{"formula": "*Zn(C2H5)F → *Zn(C2H5) + *F over W(110)", "xc": "harmonic transition-state theory on r2SCAN+rVV10//rev-vdW-DF2", "remark": "the same calculation in rev-vdW-DF2 missed its lab check on barriers; an adsorbate has partly split; no saddle, as the path falls straight to the products", "log10 of the forward rate constant in s⁻¹ at 200 °C": 12.2, "log10 of the forward rate constant in s⁻¹ at 300 °C": 12.2, "log10 of the forward rate constant in s⁻¹ at 400 °C": 12.2}
{"formula": "surface reaction AlH(acac)(ads) → AlH(ads) + acac(ads) on Al/Ir-terminated IrAl(110)", "case": "acac: acetylacetonate", "xc": "harmonic transition-state theory on rev-vdW-DF2", "remark": "this method missed its lab check on barriers; a bond is so stretched that an adsorbate may be little more than its pieces; the saddle has no imaginary mode on a rigid slab; the surface itself rearranges; the barrier may be far too high, as the path may not begin at the reactant's lowest pose", "log10 of the forward rate constant in s⁻¹ at 200 °C": -10.0, "log10 of the forward rate constant in s⁻¹ at 300 °C": -6.5, "log10 of the forward rate constant in s⁻¹ at 400 °C": -4.0}
{"formula": "the reaction Al(CH3)2Cl2* + RuCl3* → Ru(CH3)Cl3* + Al(CH3)Cl2* on Al-terminated RuAl(100)", "xc": "harmonic transition-state theory on rev-vdW-DF2", "remark": "this method missed its lab check on barriers; a bond is so stretched that an adsorbate may be little more than its pieces; the barrier may be far too high, as the path may not begin at the reactant's lowest pose; only an estimate, as no saddle converged", "log10 of the site-normalized forward rate constant in s⁻¹ at unit coverages, 200 °C": 1.7, "log10 of the site-normalized forward rate constant in s⁻¹ at unit coverages, 300 °C": 3.6, "log10 of the site-normalized forward rate constant in s⁻¹ at unit coverages, 400 °C": 4.9}
{"formula": "the reaction CH3C(C)CC(CH)CH3* → CH3C(C)CH* + CH3CC* on Ru(10-11)", "xc": "harmonic transition-state theory on r2SCAN+rVV10//rev-vdW-DF2", "remark": "the same calculation in rev-vdW-DF2 missed its lab check on barriers", "log10 of the forward rate constant in s⁻¹ at 200 °C": 5.4, "log10 of the forward rate constant in s⁻¹ at 300 °C": 6.8, "log10 of the forward rate constant in s⁻¹ at 400 °C": 7.8, "log10 of the site-normalized backward rate constant in s⁻¹ at unit coverages, 300 °C": -0.1}
{"formula": "HCO(ads) → CH(ads) + O(ads) on Si-terminated IrSi(011) (axes b < a < c)", "xc": "harmonic transition-state theory on r2SCAN+rVV10//rev-vdW-DF2", "remark": "the same calculation in rev-vdW-DF2 missed its lab check on barriers", "log10 of the forward rate constant in s⁻¹ at 200 °C": -1.9, "log10 of the forward rate constant in s⁻¹ at 300 °C": 0.7, "log10 of the forward rate constant in s⁻¹ at 400 °C": 2.6, "log10 of the site-normalized backward rate constant in s⁻¹ at unit coverages, 300 °C": 9.5}
{"formula": "reaction MoCp(CO)2(NO)* → Mo(CO)2(NO)* + (Cp)* on Mo(110) precovered with 11.4 H per nm²", "case": "1.75 nm² of surface per periodic cell", "xc": "harmonic transition-state theory on RPBE//rev-vdW-DF2", "remark": "an adsorbed state may be short-lived; DFT didn't follow the whole path; may be too fast, as any rise to the separated fragments isn't counted", "log10 of the forward rate constant in s⁻¹ at 200 °C": -33.2, "log10 of the forward rate constant in s⁻¹ at 300 °C": -25.0, "log10 of the forward rate constant in s⁻¹ at 400 °C": -19.3}
{"formula": "*AlHF → *AlF + *H over Ir(111)", "xc": "harmonic transition-state theory on r2SCAN+rVV10//rev-vdW-DF2", "remark": "the same calculation in rev-vdW-DF2 missed its lab check on barriers; a bond is so stretched that an adsorbate may be little more than its pieces; no saddle was found on the path", "log10 of the forward rate constant in s⁻¹ at 200 °C": 11.7, "log10 of the forward rate constant in s⁻¹ at 300 °C": 12.1, "log10 of the forward rate constant in s⁻¹ at 400 °C": 12.3}
{"formula": "*SiClCH3 → *SiCH3 + *Cl over Cu(111)", "xc": "harmonic transition-state theory on r2SCAN+rVV10//rev-vdW-DF2", "remark": "the same calculation in rev-vdW-DF2 missed its lab check on barriers", "log10 of the forward rate constant in s⁻¹ at 200 °C": 10.2, "log10 of the forward rate constant in s⁻¹ at 300 °C": 10.6, "log10 of the forward rate constant in s⁻¹ at 400 °C": 10.9, "log10 of the site-normalized backward rate constant in s⁻¹ at unit coverages, 300 °C": 8.4}
{"formula": "*CH3C(CH)OH → *CH2C(CH)OH + *H over Ni(111)", "xc": "harmonic transition-state theory on r2SCAN+rVV10//rev-vdW-DF2", "remark": "the same calculation in rev-vdW-DF2 missed its lab check on barriers", "log10 of the forward rate constant in s⁻¹ at 200 °C": 6.2, "log10 of the forward rate constant in s⁻¹ at 300 °C": 7.3, "log10 of the forward rate constant in s⁻¹ at 400 °C": 8.0, "log10 of the site-normalized backward rate constant in s⁻¹ at unit coverages, 300 °C": 5.0}
{"formula": "reaction cyclo[CCCHCHCHCH]* → CHCHCHCHCC* on Si-terminated tetragonal WSi2(112)", "xc": "harmonic transition-state theory on optB88-vdW//rev-vdW-DF2", "remark": "the same calculation in rev-vdW-DF2 missed its lab check on barriers; the surface itself rearranges", "log10 of the forward rate constant in s⁻¹ at 200 °C": -4.3, "log10 of the forward rate constant in s⁻¹ at 300 °C": -1.3, "log10 of the forward rate constant in s⁻¹ at 400 °C": 0.8, "log10 of the reverse rate constant in s⁻¹ at 300 °C": 3.8}
{"formula": "reaction Ni(tmeda)Cl2* → Ni(CH3N(CH2)CH2CH2N(CH3)CH3)Cl2* + H* on Ni/Si-terminated NiSi(111) precovered with 2.6 Si per nm²", "case": "1.54 nm² cell, tmeda: tetramethylethylenediamine", "xc": "harmonic transition-state theory on RPBE//rev-vdW-DF2", "remark": "an adsorbed state may be short-lived; may be too fast, as any rise to the separated fragments isn't counted; may be bound too weakly, as this method favours another spin", "log10 of the forward rate constant in s⁻¹ at 200 °C": -4.8, "log10 of the forward rate constant in s⁻¹ at 300 °C": -1.6, "log10 of the forward rate constant in s⁻¹ at 400 °C": 0.8}
{"formula": "*AlCl2 → *AlCl + *Cl over Rh(211)", "xc": "harmonic transition-state theory on optB88-vdW//rev-vdW-DF2", "remark": "the same calculation in rev-vdW-DF2 missed its lab check on barriers", "log10 of the forward rate constant in s⁻¹ at 200 °C": 12.3, "log10 of the forward rate constant in s⁻¹ at 300 °C": 12.3, "log10 of the forward rate constant in s⁻¹ at 400 °C": 12.3, "log10 of the site-normalized backward rate constant in s⁻¹ at unit coverages, 300 °C": 8.4}
{"formula": "decomposition of adsorbed SiClI3 to adsorbed SiClI2 and adsorbed I on the silicon-terminated (10-11) face of hexagonal MoSi2", "xc": "harmonic transition-state theory on r2SCAN+rVV10//rev-vdW-DF2", "remark": "the same calculation in rev-vdW-DF2 missed its lab check on barriers; the saddle has no imaginary mode on a rigid slab", "log10 of the forward rate constant in s⁻¹ at 200 °C": 9.0, "log10 of the forward rate constant in s⁻¹ at 300 °C": 9.7, "log10 of the forward rate constant in s⁻¹ at 400 °C": 10.1, "reactive sticking coefficient at 300 °C (log10)": -1.9}
{"formula": "elementary step SiCl2N(CH3)2* + * → SiClN(CH3)2* + Cl* on C54-TiSi2(111) with Si termination", "xc": "harmonic transition-state theory on rev-vdW-DF2", "remark": "this method missed its lab check on barriers", "log10 of the forward rate constant in s⁻¹ at 200 °C": 5.9, "log10 of the forward rate constant in s⁻¹ at 300 °C": 7.0, "log10 of the forward rate constant in s⁻¹ at 400 °C": 7.8, "log10 of the site-normalized backward rate constant in s⁻¹ at unit coverages, 300 °C": 9.5}
{"formula": "surface reaction Al(C2H5)3(ads) + TaF5(ads) → Al(C2H5)3F(ads) + TaF4(ads) on Al-terminated Al3Ta(110)", "xc": "harmonic transition-state theory on optB88-vdW//rev-vdW-DF2", "remark": "the same calculation in rev-vdW-DF2 missed its lab check on barriers; only an estimate, as no saddle converged; further bonds break past the saddle", "log10 of the site-normalized forward rate constant in s⁻¹ at unit coverages, 200 °C": 11.7, "log10 of the site-normalized forward rate constant in s⁻¹ at unit coverages, 300 °C": 12.0, "log10 of the site-normalized forward rate constant in s⁻¹ at unit coverages, 400 °C": 12.1, "log10 of the site-normalized backward rate constant in s⁻¹ at unit coverages, 300 °C": 6.7}
{"formula": "reaction Ti(CH3CH(CH3)O)2* → Ti(CH3CH(CH3)O)* + CH3CH(CH3)O* on N/Ti-terminated TiN(100)", "xc": "harmonic transition-state theory on optB88-vdW//rev-vdW-DF2", "remark": "the same calculation in rev-vdW-DF2 missed its lab check on barriers", "log10 of the forward rate constant in s⁻¹ at 200 °C": -9.5, "log10 of the forward rate constant in s⁻¹ at 300 °C": -5.6, "log10 of the forward rate constant in s⁻¹ at 400 °C": -2.9, "log10 of the site-normalized backward rate constant in s⁻¹ at unit coverages, 300 °C": 10.0}
{"formula": "the reaction SiClOCH(CH2N(CH3)2)(CH3)* → SiOCH(CH2N(CH3)2)(CH3)* + Cl* on Si-terminated NiSi2(111)", "xc": "harmonic transition-state theory on rev-vdW-DF2", "remark": "this method missed its lab check on barriers", "log10 of the forward rate constant in s⁻¹ at 200 °C": 10.2, "log10 of the forward rate constant in s⁻¹ at 300 °C": 10.7, "log10 of the forward rate constant in s⁻¹ at 400 °C": 11.1, "log10 of the site-normalized backward rate constant in s⁻¹ at unit coverages, 300 °C": 8.6}
{"formula": "*CH3CH(CH3)NC(CH3)NC(CH2)CH3 → *CH3CH(CH3)NC(CH3)NC(CH)CH3 + *H on the Co/Si-terminated CoSi(100) facet", "xc": "harmonic transition-state theory on RPBE//rev-vdW-DF2", "log10 of the forward rate constant in s⁻¹ at 200 °C": -1.8, "log10 of the forward rate constant in s⁻¹ at 300 °C": 0.7, "log10 of the forward rate constant in s⁻¹ at 400 °C": 2.5, "log10 of the site-normalized backward rate constant in s⁻¹ at unit coverages, 300 °C": 13.1}
{"formula": "MoO(OH)Cl2(a) → MoO2Cl2(a) + H(a) on the Si-terminated (110) face of Mo3Si", "xc": "harmonic transition-state theory on optB88-vdW//rev-vdW-DF2", "remark": "the same calculation in rev-vdW-DF2 missed its lab check on barriers", "log10 of the forward rate constant in s⁻¹ at 200 °C": 3.4, "log10 of the forward rate constant in s⁻¹ at 300 °C": 5.2, "log10 of the forward rate constant in s⁻¹ at 400 °C": 6.4, "log10 of the site-normalized backward rate constant in s⁻¹ at unit coverages, 300 °C": 5.1}
{"formula": "*CH2NH2 → *CHNH2 + *H on the Co/Si-terminated CoSi2(110) facet", "xc": "harmonic transition-state theory on RPBE//rev-vdW-DF2", "log10 of the forward rate constant in s⁻¹ at 200 °C": 1.5, "log10 of the forward rate constant in s⁻¹ at 300 °C": 3.5, "log10 of the forward rate constant in s⁻¹ at 400 °C": 4.9, "log10 of the site-normalized backward rate constant in s⁻¹ at unit coverages, 300 °C": 5.7}
{"formula": "CHNH_ads → HCN_ads + H_ads on aluminum-terminated theta-phase CuAl2(001)", "xc": "harmonic transition-state theory on optB88-vdW//rev-vdW-DF2", "remark": "the same calculation in rev-vdW-DF2 missed its lab check on barriers", "log10 of the forward rate constant in s⁻¹ at 200 °C": -2.0, "log10 of the forward rate constant in s⁻¹ at 300 °C": 0.7, "log10 of the forward rate constant in s⁻¹ at 400 °C": 2.5}
{"formula": "CH3C(C)NCHCHN* → CH3CC* + NCHCHN* on Al/Ni-terminated NiAl(110)", "xc": "harmonic transition-state theory on optB88-vdW//rev-vdW-DF2", "remark": "the same calculation in rev-vdW-DF2 missed its lab check on barriers", "log10 of the forward rate constant in s⁻¹ at 200 °C": 3.1, "log10 of the forward rate constant in s⁻¹ at 300 °C": 4.9, "log10 of the forward rate constant in s⁻¹ at 400 °C": 6.1, "log10 of the site-normalized backward rate constant in s⁻¹ at unit coverages, 300 °C": 3.2}
{"formula": "the reaction cyclo[C(CH3)CH2CH2CH2CH2]* → cyclo[C(CH3)CH2CH2CH2CH]* + H* on Pt(111)", "xc": "harmonic transition-state theory on optB88-vdW//rev-vdW-DF2", "remark": "the same calculation in rev-vdW-DF2 missed its lab check on barriers", "log10 of the forward rate constant in s⁻¹ at 200 °C": 7.2, "log10 of the forward rate constant in s⁻¹ at 300 °C": 8.2, "log10 of the forward rate constant in s⁻¹ at 400 °C": 8.9, "log10 of the site-normalized backward rate constant in s⁻¹ at unit coverages, 300 °C": 4.6}
{"formula": "CHCHCHC* → CHCHC* + CH* on Al/Sc-terminated Al3Sc(111)", "xc": "harmonic transition-state theory on optB88-vdW//rev-vdW-DF2", "remark": "the same calculation in rev-vdW-DF2 missed its lab check on barriers; a much lower path may exist", "log10 of the forward rate constant in s⁻¹ at 200 °C": -0.8, "log10 of the forward rate constant in s⁻¹ at 300 °C": 1.6, "log10 of the forward rate constant in s⁻¹ at 400 °C": 3.3, "log10 of the site-normalized backward rate constant in s⁻¹ at unit coverages, 300 °C": 5.0}
{"formula": "reaction NiCp2* + H* → Ni(Cp)* + CpH* on Ni-terminated δ-Ni2Si(100) (axes b < a < c)", "xc": "harmonic transition-state theory on rev-vdW-DF2", "remark": "this method missed its lab check on barriers; the path may rise further; only an estimate, as no saddle converged", "log10 of the site-normalized forward rate constant in s⁻¹ at unit coverages, 200 °C": 1.0, "log10 of the site-normalized forward rate constant in s⁻¹ at unit coverages, 300 °C": 3.2, "log10 of the site-normalized forward rate constant in s⁻¹ at unit coverages, 400 °C": 4.8, "log10 of the site-normalized backward rate constant in s⁻¹ at unit coverages, 300 °C": -19.5}
{"formula": "reaction RhCl3* + AlCl2* → AlCl3* + RhCl2* on the Al/Rh-terminated RhAl(110) surface", "xc": "harmonic transition-state theory on rev-vdW-DF2", "remark": "this method missed its lab check on barriers; the path may rise further; only an estimate, as no saddle converged", "log10 of the site-normalized forward rate constant in s⁻¹ at unit coverages, 200 °C": 8.1, "log10 of the site-normalized forward rate constant in s⁻¹ at unit coverages, 300 °C": 8.8, "log10 of the site-normalized forward rate constant in s⁻¹ at unit coverages, 400 °C": 9.3, "log10 of the site-normalized backward rate constant in s⁻¹ at unit coverages, 300 °C": 2.7}
{"formula": "the reaction CNH* → CN* + H* on Si-terminated MnP-type RhSi(011) (axes b < a < c)", "xc": "harmonic transition-state theory on rev-vdW-DF2", "remark": "this method missed its lab check on barriers", "log10 of the forward rate constant in s⁻¹ at 200 °C": 5.8, "log10 of the forward rate constant in s⁻¹ at 300 °C": 7.3, "log10 of the forward rate constant in s⁻¹ at 400 °C": 8.3, "log10 of the site-normalized backward rate constant in s⁻¹ at unit coverages, 300 °C": 4.8}
{"formula": "elementary step Ta(NH2)(HF)F2(ad) → Ta(NH2)F2(ad) + HF(ad) on ε-TaN(10-11) terminated by N atoms", "xc": "harmonic transition-state theory on optB88-vdW//rev-vdW-DF2", "remark": "the same calculation in rev-vdW-DF2 missed its lab check on barriers; a reactant or product has no intact minimum", "log10 of the forward rate constant in s⁻¹ at 200 °C": 12.0, "log10 of the forward rate constant in s⁻¹ at 300 °C": 12.3, "log10 of the forward rate constant in s⁻¹ at 400 °C": 12.5}
{"formula": "surface reaction TiBr4(ads) + AlI2(ads) → AlBrI2(ads) + TiBr3(ads) on Al-terminated Al3Ti(110)", "xc": "harmonic transition-state theory on rev-vdW-DF2", "remark": "this method missed its lab check on barriers; the program warned about an electronic state; further bonds break past the saddle", "log10 of the site-normalized forward rate constant in s⁻¹ at unit coverages, 200 °C": 9.6, "log10 of the site-normalized forward rate constant in s⁻¹ at unit coverages, 300 °C": 10.2, "log10 of the site-normalized forward rate constant in s⁻¹ at unit coverages, 400 °C": 10.6, "log10 of the site-normalized backward rate constant in s⁻¹ at unit coverages, 300 °C": 10.8}